YAlO3 (yttrium orthoaluminate) [R32, #155] | optB86b-vdW (remark: doubtful) | directionally averaged hole effective mass (harmonic mean): 1.731 m_0
H1 Li1 Nb2 O6 [R3, #146], under an applied pressure of 6 GPa | DFT (PBE) | directionally averaged hole effective mass (harmonic mean): 1.663 m_0
C2 Hf1 Si1 [P3m1, #156] | optB88-vdW | directionally averaged hole effective mass (harmonic mean): 0.847 m_0
Mg3ZnO4 [Pm-3m] | DFT (r2SCAN) (remark: doubtful) | directionally averaged hole effective mass (harmonic mean): 0.943 m_0
O9 Sr3 Ti2 Zr1 [P-3m1, #164], +1.5% shear deformation between [11-20] and [0001] | optB88-vdW | directionally averaged hole effective mass (harmonic mean): 1.203 m_0
defect chalcopyrite cadmium indium selenide | DFT (PBE) | directionally averaged hole effective mass (harmonic mean): 0.258 m_0
NaBiS2 [I41/amd], -1% biaxial strain in the (001) plane | DFT (PBEsol) | directionally averaged hole effective mass (harmonic mean): 0.114 m_0 | strain energy: 2.622 meV/atom | mean in-plane stress σ∥ (positive = tensile): -1.744 GPa
Hf3 S8 Ti1 [P2/m, #10] | DFT (PBE) | directionally averaged hole effective mass (harmonic mean): 0.593 m_0
O10 Ta3 V1 [Pm, #6] | PBEsol+U (remark: doubtful) | directionally averaged hole effective mass (harmonic mean): 2.290 m_0
Sc2InAl3Mg3O12 [Cm], +1.5% biaxial strain in the (001) plane | DFT (r2SCAN) (remark: doubtful) | directionally averaged hole effective mass (harmonic mean): 2.336 m_0
Al2 B3 Ga1 N6 [P3m1, #156], +1.5% shear deformation between [11-20] and [1-100] | mBJ | directionally averaged hole effective mass (harmonic mean): 0.812 m_0
W2Mo2SSe7 [Cm], +1.5% biaxial strain in the (100) plane | DFT (PBEsol) | directionally averaged hole effective mass (harmonic mean): 0.770 m_0